Zr6O2N (Pnnm) by r²SCAN => ε_2^inter(3 eV) 13, ε_2^inter(5 eV) 8.5
Pu2C3-type Y₂C₃ by r²SCAN => ε_2^inter(3 eV) 3.4, ε_2^inter(5 eV) 7.1
Cu₁₃Zn₃ (P6̄m2) by r²SCAN => ε_2^inter(3 eV) 6.0, ε_2^inter(5 eV) 7.2
Hf3Pt4 (R-3) by r²SCAN => ε_2^inter(3 eV) 12, ε_2^inter(5 eV) 12
ScNbCr₄ (F4̄3m) by r²SCAN => ε_2^inter(3 eV) 20, ε_2^inter(5 eV) 9.8
SrPt2Bi2 (P21/m) by r2SCAN+rVV10 => ε_2^inter(0.5 eV) 75, ε_2^inter(0.75 eV) 47, ε_2^inter(1 eV) 32, ε_2^inter(1.25 eV) 22, ε_2^inter(1.5 eV) 16, ε_2^inter(2 eV) 12
Sc2SbP (R-3m) by r²SCAN => ε_2^inter(3 eV) 16, ε_2^inter(5 eV) 7.8
Tl₅Ca₃Cl₁₂ (P6̄2m) by r2SCAN+rVV10 => ε_2^inter(3 eV) 0.21, ε_2^inter(5 eV) 2.2
ScMgAl₂ (Cmcm) by r²SCAN => ε_2^inter(3 eV) 18, ε_2^inter(5 eV) 8.8
HfZr₂AuN (P4/mmm) by r²SCAN => ε_2^inter(0.5 eV) 4.0, ε_2^inter(0.75 eV) 17, ε_2^inter(1 eV) 29, ε_2^inter(1.25 eV) 20, ε_2^inter(1.5 eV) 17, ε_2^inter(2 eV) 22
ordered IrIn₀.₅Al₀.₅ (P4/mmm) by r²SCAN => ε_2^inter(3 eV) 12, ε_2^inter(5 eV) 8.2
CrMn₂CoN (P4/mmm) by r²SCAN => ε_2^inter(3 eV) 13, ε_2^inter(5 eV) 7.1
Sr₂Pt₂Cu (Immm) by r²SCAN => ε_2^inter(3 eV) 8.5, ε_2^inter(5 eV) 6.2
Sc₃Zr (Imm2) by r²SCAN => ε_2^inter(0.5 eV) 58, ε_2^inter(0.75 eV) 35, ε_2^inter(1 eV) 28, ε_2^inter(1.25 eV) 23, ε_2^inter(1.5 eV) 21, ε_2^inter(2 eV) 24
NiCu2Zn (I-4m2) by r²SCAN => ε_2^inter(0.5 eV) 36, ε_2^inter(0.75 eV) 26, ε_2^inter(1 eV) 23, ε_2^inter(1.25 eV) 21, ε_2^inter(1.5 eV) 19, ε_2^inter(2 eV) 23
Sr₂Pd₄In₅ (Fmmm) by r²SCAN => ε_2^inter(0.5 eV) 91, ε_2^inter(0.75 eV) 39, ε_2^inter(1 eV) 22, ε_2^inter(1.25 eV) 16, ε_2^inter(1.5 eV) 16, ε_2^inter(2 eV) 11
Nb₃V₄Sn₂ (P3̄m1) by r²SCAN => ε_2^inter(3 eV) 24, ε_2^inter(5 eV) 11
CaRh₃Sn₂ (P6mm) by r²SCAN => ε_2^inter(3 eV) 6.7, ε_2^inter(5 eV) 7.6
BaCa₂Ir (Cmcm) by r2SCAN+rVV10 => ε_2^inter(0.5 eV) 23, ε_2^inter(0.75 eV) 23, ε_2^inter(1 eV) 26, ε_2^inter(1.25 eV) 17, ε_2^inter(1.5 eV) 15, ε_2^inter(2 eV) 14
CaY₂Cu (P4/mmm) by r²SCAN => ε_2^inter(3 eV) 4.6, ε_2^inter(5 eV) 5.8
La₆Ag₅Au (Cmmm) by r²SCAN => ε_2^inter(0.5 eV) 36, ε_2^inter(0.75 eV) 28, ε_2^inter(1 eV) 22, ε_2^inter(1.25 eV) 18, ε_2^inter(1.5 eV) 15, ε_2^inter(2 eV) 13
Ti₅Nb₅Ge₆ (Amm2) by r²SCAN => ε_2^inter(3 eV) 16, ε_2^inter(5 eV) 11
Pt₃Ge₂Si₂ (C2/m) by r²SCAN => ε_2^inter(3 eV) 13, ε_2^inter(5 eV) 8.7
Ni3Zn2As (R-3m) by r²SCAN => ε_2^inter(0.5 eV) 33, ε_2^inter(0.75 eV) 35, ε_2^inter(1 eV) 39, ε_2^inter(1.25 eV) 38, ε_2^inter(1.5 eV) 28, ε_2^inter(2 eV) 16